Within r2SCAN shifted to the HSE06 gap, NaPbClF2 [Cmcm] is found to have a direct-transition absorption onset at α = 1 × 10⁴ cm⁻¹ of 5.70 eV, a calculated absorption onset relative to the band gap of 0.39 eV, a direct-transition absorption onset at α = 10 × 10⁴ cm⁻¹ of 5.90 eV, an α at 589 nm (direct transitions only) of 0.00 per μm and a theoretical maximum power conversion efficiency of a 0.5 μm thick solar cell from direct absorption of 0.0 %.

ordered BiIn0.5Ga0.5O3 [#14] was studied in r2SCAN shifted to the HSE06 gap, where its direct-transition absorption onset at α = 1 × 10⁴ cm⁻¹ equals 4.06 eV, its calculated absorption onset relative to the band gap equals 0.09 eV, its direct-transition absorption onset at α = 10 × 10⁴ cm⁻¹ equals 4.24 eV, its α at 589 nm (direct transitions only) equals 0.00 per μm and its theoretical maximum power conversion efficiency of a 0.5 μm thick solar cell from direct absorption equals 0.0 %.

C10H16Cl2N4 [C2/c] was studied in r2SCAN+rVV10 shifted to the HSE06 gap, where its direct-transition absorption onset at α = 1 × 10⁴ cm⁻¹ equals 5.70 eV, its calculated absorption onset relative to the band gap equals 0.07 eV, its direct-transition absorption onset at α = 10 × 10⁴ cm⁻¹ equals 5.79 eV, its α at 589 nm (direct transitions only) equals 0.00 per μm and its theoretical maximum power conversion efficiency of a 0.5 μm thick solar cell from direct absorption equals 0.0 %.

C4H6N8O8 [#4] was studied in r2SCAN+rVV10 shifted to the HSE06 gap, where its direct-transition absorption onset at α = 1 × 10⁴ cm⁻¹ equals 5.37 eV, its calculated absorption onset relative to the band gap equals 0.06 eV, its direct-transition absorption onset at α = 10 × 10⁴ cm⁻¹ equals 5.48 eV, its α at 589 nm (direct transitions only) equals 0.00 per μm and its theoretical maximum power conversion efficiency of a 0.5 μm thick solar cell from direct absorption equals 0.0 %.

Li4P2O7 [#2] was studied in r2SCAN shifted to the HSE06 gap, where its direct-transition absorption onset at α = 1 × 10⁴ cm⁻¹ equals 8.46 eV, its calculated absorption onset relative to the band gap equals 0.77 eV, its direct-transition absorption onset at α = 10 × 10⁴ cm⁻¹ equals 9.31 eV, its α at 589 nm (direct transitions only) equals 0.00 per μm and its theoretical maximum power conversion efficiency of a 0.5 μm thick solar cell from direct absorption equals 0.0 %.

ThBr3Cl [C2/m] was studied in r2SCAN+rVV10 shifted to the HSE06 gap, where its direct-transition absorption onset at α = 1 × 10⁴ cm⁻¹ equals 4.57 eV, its calculated absorption onset relative to the band gap equals 0.35 eV, its direct-transition absorption onset at α = 10 × 10⁴ cm⁻¹ equals 4.79 eV, its α at 589 nm (direct transitions only) equals 0.00 per μm and its theoretical maximum power conversion efficiency of a 0.5 μm thick solar cell from direct absorption equals 0.0 %.

ZnCuBaF7 [#14] was studied in r2SCAN shifted to the HSE06 gap, where its direct-transition absorption onset at α = 1 × 10⁴ cm⁻¹ equals 3.23 eV, its calculated absorption onset relative to the band gap equals 0.00 eV, its direct-transition absorption onset at α = 10 × 10⁴ cm⁻¹ equals 3.44 eV, its α at 589 nm (direct transitions only) equals 0.00 per μm and its theoretical maximum power conversion efficiency of a 0.5 μm thick solar cell from direct absorption equals 2.6 %.

MgTmNaCl6 [#163] was studied in r2SCAN+rVV10 shifted to the HSE06 gap (remark: 4f levels left out), where its direct-transition absorption onset at α = 1 × 10⁴ cm⁻¹ equals 6.83 eV, its calculated absorption onset relative to the band gap equals 0.12 eV, its direct-transition absorption onset at α = 10 × 10⁴ cm⁻¹ equals 7.05 eV, its α at 589 nm (direct transitions only) equals 0.00 per μm and its theoretical maximum power conversion efficiency of a 0.5 μm thick solar cell from direct absorption equals 0.0 %.

Cs5AlH8 [I-4] was studied in r2SCAN+rVV10 shifted to the HSE06 gap, where its direct-transition absorption onset at α = 1 × 10⁴ cm⁻¹ equals 3.54 eV, its calculated absorption onset relative to the band gap equals 0.05 eV, its direct-transition absorption onset at α = 10 × 10⁴ cm⁻¹ equals 3.85 eV, its α at 589 nm (direct transitions only) equals 0.00 per μm and its theoretical maximum power conversion efficiency of a 0.5 μm thick solar cell from direct absorption equals 1.1 %.

InMgFrF6 [#74] was studied in r2SCAN shifted to the HSE06 gap, where its direct-transition absorption onset at α = 1 × 10⁴ cm⁻¹ equals 7.10 eV, its calculated absorption onset relative to the band gap equals 0.30 eV, its direct-transition absorption onset at α = 10 × 10⁴ cm⁻¹ equals 8.28 eV, its α at 589 nm (direct transitions only) equals 0.00 per μm and its theoretical maximum power conversion efficiency of a 0.5 μm thick solar cell from direct absorption equals 0.0 %.

LiCuCoF6 [P42nm] was studied in r2SCAN+U shifted to the HSE06 gap, where its direct-transition absorption onset at α = 1 × 10⁴ cm⁻¹ equals 2.92 eV, its calculated absorption onset relative to the band gap equals 0.00 eV, its direct-transition absorption onset at α = 10 × 10⁴ cm⁻¹ equals 2.92 eV, its α at 589 nm (direct transitions only) equals 0.00 per μm and its theoretical maximum power conversion efficiency of a 0.5 μm thick solar cell from direct absorption equals 4.7 %.

Within r2SCAN shifted to the HSE06 gap, TiMg4N4 [#2] is found to have a direct-transition absorption onset at α = 1 × 10⁴ cm⁻¹ of 3.38 eV, a calculated absorption onset relative to the band gap of 0.60 eV, a direct-transition absorption onset at α = 10 × 10⁴ cm⁻¹ of 3.94 eV, an α at 589 nm (direct transitions only) of 0.00 per μm and a theoretical maximum power conversion efficiency of a 0.5 μm thick solar cell from direct absorption of 2.6 %.

MgBiNaBr6 [#163] was studied in r2SCAN shifted to the HSE06 gap+SOC, where its direct-transition absorption onset at α = 1 × 10⁴ cm⁻¹ equals 3.37 eV, its calculated absorption onset relative to the band gap equals 0.09 eV, its direct-transition absorption onset at α = 10 × 10⁴ cm⁻¹ equals 3.37 eV, its α at 589 nm (direct transitions only) equals 0.00 per μm and its theoretical maximum power conversion efficiency of a 0.5 μm thick solar cell from direct absorption equals 1.8 %.

Within r2SCAN+U shifted to the HSE06 gap, W2Fe2Ca3O12 [#6] is found to have a direct-transition absorption onset at α = 1 × 10⁴ cm⁻¹ of 3.44 eV, a calculated absorption onset relative to the band gap of 0.07 eV, a direct-transition absorption onset at α = 10 × 10⁴ cm⁻¹ of 3.76 eV, an α at 589 nm (direct transitions only) of 0.00 per μm and a theoretical maximum power conversion efficiency of a 0.5 μm thick solar cell from direct absorption of 1.5 %.

NiLa4LiO8 [#65] was studied in r2SCAN+U shifted to the HSE06 gap, where its direct-transition absorption onset at α = 1 × 10⁴ cm⁻¹ equals 3.76 eV, its calculated absorption onset relative to the band gap equals 0.12 eV, its direct-transition absorption onset at α = 10 × 10⁴ cm⁻¹ equals 4.05 eV, its α at 589 nm (direct transitions only) equals 0.00 per μm and its theoretical maximum power conversion efficiency of a 0.5 μm thick solar cell from direct absorption equals 0.4 %.

Li2TlCrF6 [C2/c] was studied in r2SCAN+U shifted to the HSE06 gap, where its direct-transition absorption onset at α = 1 × 10⁴ cm⁻¹ equals 5.24 eV, its calculated absorption onset relative to the band gap equals 0.03 eV, its direct-transition absorption onset at α = 10 × 10⁴ cm⁻¹ equals 6.38 eV, its α at 589 nm (direct transitions only) equals 0.00 per μm and its theoretical maximum power conversion efficiency of a 0.5 μm thick solar cell from direct absorption equals 0.0 %.

Within r2SCAN+rVV10 shifted to the HSE06 gap, C15H13BrO5S [#2] is found to have a direct-transition absorption onset at α = 1 × 10⁴ cm⁻¹ of 3.80 eV, a calculated absorption onset relative to the band gap of 0.39 eV, a direct-transition absorption onset at α = 10 × 10⁴ cm⁻¹ of 3.86 eV, an α at 589 nm (direct transitions only) of 0.00 per μm and a theoretical maximum power conversion efficiency of a 0.5 μm thick solar cell from direct absorption of 0.4 %.

Within r2SCAN+rVV10 shifted to the HSE06 gap, NH4H2PO2 [Cmme] is found to have a direct-transition absorption onset at α = 1 × 10⁴ cm⁻¹ of 6.85 eV, a calculated absorption onset relative to the band gap of 0.21 eV, a direct-transition absorption onset at α = 10 × 10⁴ cm⁻¹ of 7.67 eV, an α at 589 nm (direct transitions only) of 0.00 per μm and a theoretical maximum power conversion efficiency of a 0.5 μm thick solar cell from direct absorption of 0.0 %.

C8H14CuN4O8 [P21/c] was studied in r2SCAN+rVV10 shifted to the HSE06 gap, where its direct-transition absorption onset at α = 1 × 10⁴ cm⁻¹ equals 5.48 eV, its calculated absorption onset relative to the band gap equals 1.15 eV, its direct-transition absorption onset at α = 10 × 10⁴ cm⁻¹ equals 5.81 eV, its α at 589 nm (direct transitions only) equals 0.00 per μm and its theoretical maximum power conversion efficiency of a 0.5 μm thick solar cell from direct absorption equals 0.0 %.

Within r2SCAN+rVV10 shifted to the HSE06 gap, C12H30N2O7 [#146] is found to have a direct-transition absorption onset at α = 1 × 10⁴ cm⁻¹ of 6.65 eV, a calculated absorption onset relative to the band gap of 0.06 eV, a direct-transition absorption onset at α = 10 × 10⁴ cm⁻¹ of 7.08 eV, an α at 589 nm (direct transitions only) of 0.00 per μm and a theoretical maximum power conversion efficiency of a 0.5 μm thick solar cell from direct absorption of 0.0 %.

Within r2SCAN shifted to the HSE06 gap, K2NaCoC6N6 [#14] is found to have a direct-transition absorption onset at α = 1 × 10⁴ cm⁻¹ of 6.94 eV, a calculated absorption onset relative to the band gap of 0.08 eV, a direct-transition absorption onset at α = 10 × 10⁴ cm⁻¹ of 7.73 eV, an α at 589 nm (direct transitions only) of 0.00 per μm and a theoretical maximum power conversion efficiency of a 0.5 μm thick solar cell from direct absorption of 0.0 %.

Within r2SCAN+rVV10 shifted to the HSE06 gap, FrSH [#87] is found to have a direct-transition absorption onset at α = 1 × 10⁴ cm⁻¹ of 4.43 eV, a calculated absorption onset relative to the band gap of 0.11 eV, a direct-transition absorption onset at α = 10 × 10⁴ cm⁻¹ of 4.91 eV, an α at 589 nm (direct transitions only) of 0.00 per μm and a theoretical maximum power conversion efficiency of a 0.5 μm thick solar cell from direct absorption of 0.0 %.

Within r2SCAN shifted to the HSE06 gap, MgLiNaF4 [#74] is found to have a direct-transition absorption onset at α = 1 × 10⁴ cm⁻¹ of 8.93 eV, a calculated absorption onset relative to the band gap of 0.12 eV, a direct-transition absorption onset at α = 10 × 10⁴ cm⁻¹ of 9.43 eV, an α at 589 nm (direct transitions only) of 0.00 per μm and a theoretical maximum power conversion efficiency of a 0.5 μm thick solar cell from direct absorption of 0.0 %.

Within r2SCAN shifted to the HSE06 gap, TiAl4La4SrO15 [#65] is found to have a direct-transition absorption onset at α = 1 × 10⁴ cm⁻¹ of 4.61 eV, a calculated absorption onset relative to the band gap of 0.37 eV, a direct-transition absorption onset at α = 10 × 10⁴ cm⁻¹ of 5.24 eV, an α at 589 nm (direct transitions only) of 0.00 per μm and a theoretical maximum power conversion efficiency of a 0.5 μm thick solar cell from direct absorption of 0.0 %.